DFT results

DFT-PBEsol run on rutile TiO2 with 2 Y for Ti and 2 interstitial H in 8 formula units, lowest arrangement found, stress-free, space group Ima2, the ideal rutile cell's axes a ≤ b (remark: the same calculation in PBEsol on the r2SCAN+rVV10 structure missed its lab check) finished: ion-clamped dielectric constant in the a direction = 5.68, b-axis optical permittivity = 5.68, ε_∞ along c = 6.14
PBEsol on HSE06 geometries run on α-quartz O2Si (P3221, #154), C_O, charge +1, spin 1/2, about C1 symmetry, nucleus: Si with 3 O at 1.58 to 1.86 Å and 1 C at 1.84 Å, part of the defect, 1.84 Å from the atom with the most spin (remark: this charge is never the stable one; the isotropic part lacks core polarization) finished: A_iso(²⁹Si) = 47.2 MHz, silicon-29 dipolar hyperfine coupling constant (A∥ − A_iso)/2 = -3.01 MHz
RPBE//r2SCAN+rVV10 run on bare Co(0001), reaction HfCl4 → HfCl3* + Cl*, 0.84 nm² cell (remark: not checked against measurements) finished: adsorbed-product state energy with respect to the isolated reactants = -0.14 eV
DD-PBE0 on HSE06 geometries run on gallium nitride (GaN), F_i, net charge 0, electron spin 1/2, roughly Cs local symmetry (remark: this charge is never the stable one) finished: spin population summed over all F atoms = 0.08 electrons, spin population summed over all Ga atoms = -0.01 electrons, spin population summed over all N atoms = 0.93 electrons
rev-vdW-DF2 run on transition state for H penetration into the Cu(111) surface, H coverage 15.8 nm⁻² (8 per cell), least strongly bound atom between its lowest-energy surface and subsurface (depth ≤ 2.15 Å) sites, others stay on the surface finished: vertical position of H above the clean surface's outermost atoms = -0.12 Å, distance between H and the closest Cu atom = 1.59 Å, distance d_H–H to the nearest neighbouring H of the overlayer = 2.72 Å, Bader charge on H = -0.24 e
DFT-r2SCAN run on amorphous oxide with a metal composition of In:Ga:Zn = 2:1:3, O atom (of a hydroxyl; neighbours In at 2.17 Å (which has 6 O), In at 2.28 Å (6 O), In at 2.46 Å (4 O); H at 1.051 Å; 1.05 Å from the defect) at interstitial H (charge -1; as a hydroxyl; nearest metals Zn at 2.4 Å, Zn at 2.5 Å, In at 2.6 Å, In at 2.6 Å and In at 2.7 Å) (remark: such values missed their lab check; a learned potential made the glass; metals trap two of the electrons, and in HSE06 such forms are almost never as stable as charge +1; includes a lasting rearrangement of the glass; the sign means little, as η is near 1) finished: nuclear quadrupole coupling constant C_Q of ¹⁷O = 2.26 MHz, electric-field-gradient (EFG) asymmetry η = 0.83
transition-state theory on rev-vdW-DF2//r2SCAN+rVV10 run on a-Si3N4 surface bearing 4.3 NH2 groups and 4.3 NH groups per nm², bis(dimethylamino)dimethylsilane adsorbed, 10 Pa gas pressure, 1.16 nm² cell (remark: not checked against measurements; one patch of a glass that a learned potential made; the slab has a lower form) finished: common logarithm of the fraction of sites occupied by the intact molecule at equilibrium at 250 °C, disregarding reactions = -8.7
HSE06 on r2SCAN geometries run on amorphous oxide with a metal composition of In:Ga:Zn = 5:1:6, In atom (bonded to 6 O; 3.53 Å from the defect) at interstitial H (charge -1; as H on metal; nearest metals In at 1.9 Å, Zn at 1.9 Å, Zn at 3.0 Å, In at 3.1 Å and In at 3.3 Å) (remark: such values missed their lab check, which had only other elements; a learned potential made the glass; usually not the lowest form at this charge) finished: C_Q (e²qQ/h) of ¹¹⁵In = -138 MHz